First-principles data

PET-MAD-S 1.6 (machine-learned potential) run on LaYSeP [R3m] finished: volume = 26 Å³ per atom
MACE-MPA-0 (machine-learned potential) run on LaSc2NO2 [P-3m1] finished: lowest q = 0 optical phonon frequency ν_opt (minus sign if imaginary) = 113.1 cm-1
r2SCAN+D4 run on SrMg2H6 [P-31m] finished: average high-frequency dielectric constant = 3.352, static refractive index n(0) averaged over directions = 1.831, extraordinary minus ordinary refractive index = -0.038
r2SCAN run on RbAu2PSe4 [I222], at 1.5 GPa (remark: without LO-TO splitting) finished: highest-frequency Γ mode without LO–TO splitting = 424 cm-1
LDA run on In4S4TeSe [Imm2] finished: calculated band gap = 1.5 eV
LDA (VWN) run on AlB2-type WB2 [P6/mmm] finished: density of states within about 0.4 eV of the Fermi energy = 0.437 states/eV per atom
PBEsol run on BaGaGe [P-6m2] finished: formation energy = -0.6 eV per atom
PET-OMat-S (machine-learned potential) run on Cs2K2BeBi2 [R3m] finished: Hill shear modulus = 5.54 GPa, Young's modulus (Voigt–Reuss–Hill average) = 13.69 GPa, ω_max(Γ) of the simulation cell = 622.8 cm-1, mixing enthalpy with respect to R-3m Cs4BeBi2 and R-3m K4BeBi2 = 14.5 meV/atom, isotropic Poisson ratio (VRH) = 0.235, longitudinal sound velocity vl (polycrystalline) = 2.083 km s⁻¹
r2SCAN run on CdB2O4 [Cccm], +0.8% uniaxial strain along [100] (remark: without LO-TO splitting) finished: highest-frequency Γ mode without LO–TO splitting = 1219 cm-1
WC run on BeZnS2 [P3m1], -2% uniaxial strain along [1-100] finished: volume = 17 Å³ per atom
DD-RSH-CAM+SOC run on Mg2CdZnSe4 [P-4m2] finished: calculated band gap = 3.1 eV
r2SCAN run on Ba5SrSSe3Te2 [Cm] finished: static dielectric constant = 13
r2SCAN+D3(BJ) run on Al5P3Sb2 [R3m], -1.5% biaxial strain in the (10-10) plane finished: volume = 23 Å³ per atom
PBEsol run on Pb3S2Se [P4/mmm] (remark: doubtful: the gap is so narrow that the bands may be crossed or inverted) finished: calculated lowest direct bandgap = 0.081 eV
r2SCAN+D3(BJ)-ATM run on zinc-blende AlP [F-43m] (remark: without LO-TO splitting) finished: highest-frequency Γ mode without LO–TO splitting = 444 cm-1; vs experiment: zone-centre TO phonon 439.4 cm⁻¹ (zincblende, single crystal)
SevenNet-l3i5 (machine-learned potential) run on Ba2SnO4 [Pbam], on the lattice of Ba2PtO4 (remark: without LO-TO splitting) finished: highest-frequency Γ mode without LO–TO splitting = 557 cm-1
HSE06 run on RuIr3 [Cmmm] finished: volume = 14 Å³ per atom
r2SCAN+rVV10 run on Pb4SeTe3 [P4/mmm], -1.5% biaxial strain in the (110) plane finished: strain energy Es = 6.814 meV/atom, avg. in-plane stress (+ = tension) = -2.251 GPa
HSE06 run on zincite (ZnO), -3% biaxial strain in the (10-10) plane finished: c lattice constant = 5.065 angstrom, mass per unit volume = 5.824 g cm⁻³, average distance from each atom to its closest neighbor = 1.962 angstrom, d_min(Zn–first shell) = 1.962 angstrom, longest Zn–X distance (X = first-shell neighbor) = 1.972 angstrom, out-of-plane strain normal to (10-10) = 3.257 %; vs experiment: unstrained ZnO (P63mc): density 5.61 g/cm³ (theoretical density); unstrained ZnO (wurtzite, P63mc): a = 3.25, c = 5.213 Å (298 K)
HSE06 run on L12 Au3Li, on the lattice of Au3Cu finished: calculated band gap = 0.0 eV
MACE-MPA-0+D3(BJ) (machine-learned potential) run on In3Ga4P6As [R3m], +1.5% biaxial strain in the (0001) plane finished: volume = 24 Å³ per atom
r2SCAN run on PbBiO2F [P21/m], -1.5% uniaxial strain along [001] finished: static dielectric constant = 27
revTPSS run on InScN2 [I-42d], on the lattice of InGaN2 finished: calculated lowest direct bandgap = 2.607 eV
r2SCAN run on Y2RuNi3 [R-3m] finished: mass per unit volume = 8.032 g cm⁻³, average distance from each atom to its closest neighbor = 2.679 angstrom, unit-cell edge length a = 5.042 angstrom, c lattice constant = 12.81 angstrom, Ru-site bond length averaged over the 6 nearest neighbours = 2.585 angstrom